Calculated properties

The (010) surface of TiIrSi2 (Pmc21) (d_slab = 14.0 Å) was studied in DFT-r2SCAN, where its electronic density of states near the Fermi level (within about 0.2 eV) equals 0.568 states/eV per atom.
Within DFT (LDA), the (110) surface of CoAuCuIn (F-43m) (4.3 Å film) is found to have a calculated band gap of 0.00 eV.
The (110) surface of L10 NiFe (P4/mmm) (d_slab = 5.2 Å) was studied in DFT-PBEsol, where its magnetic moment equals 1.74 μ_B/atom.
The (100) surface of KMgAs (P4/nmm) (11.4 Å film) was studied in HSE06@PBE, where its calculated smallest direct gap equals 1.491 eV.
Within DFT (LDA), a sheet of SnCuO2 (P4mm) (4 layers) (remark: doubtful) is found to have a work function Φ of 5.07 eV.
Within DFT-PBEsol, a sheet of TaAsBr (remark: doubtful) is found to have an electronic density of states near the Fermi level (within about 0.4 eV) of 0.688 states/eV per atom.
Within SevenNet-0 (machine-learned potential), the (010) surface of HfSnO4 (Cmmm) (d_slab = 13.8 Å) is found to have an E_surf of 1.05 J m⁻².
TiMoSi4 (F222) was studied in DFT-PBEsol, where its lattice parameter a equals 4.658 angstrom, its b-axis length equals 8.190 angstrom, its cell length c equals 8.527 angstrom, its ρ_calc equals 5.230 g/cc, its mean NN distance equals 2.506 angstrom and its separation of the closest pair of atoms equals 2.486 angstrom.
The (10-10) surface of MgTe (P63mc) (d_slab = 8.0 Å) was studied in vdW-DF-cx (remark: doubtful: it includes the strain energy of another functional's geometry), where its E_surf equals 0.49 J m⁻².
Within vdW-DF, BaSrZrTiO6 (F-43m) is found to have a calculated largest energy gap near the Fermi level of 2.463 eV and a calculated occupied-unoccupied gap of 2.463 eV.
Within DFT-r2SCAN, MnCoP (Pnma) (remark: doubtful: it includes the strain energy of another functional's geometry) is found to have a formation enthalpy of -0.65 eV atom⁻¹.
Within DFT-PBE, TaP (P-6m2) is found to have an electronic density of states near the Fermi level (within about 0.2 eV) of 0.157 states/eV per atom.
Within WC, the (11-20) surface of MgCd2SeTe2 (P3m1) (d_slab = 6.8 Å) is found to have a calculated smallest direct gap of 1.892 eV.
The (11-20) surface of ordered W0.5Mo0.5C (P-6m2) (d_slab = 8.7 Å) was studied in DFT-r2SCAN, where its work function Φ equals 4.50 eV.
Within DFT-r2SCAN, a neutral C vacancy (next to 4 Mo and 2 W) in WMoC (P21212) (24-atom cell, from the pure elements) is found to have a defect formation energy of 0.92 eV.
Bi6Sb2AsPO8Cl2 (P1) was studied in MACE-MPA-0 (machine-learned potential), where its average volume per atom equals 20.4 Å³ per atom.